PET-OMAD-S (machine-learned potential) predicts that CGe12Si3 (P3m1) (remark: without LO-TO splitting) has a highest Γ-point phonon frequency of 613 cm⁻¹.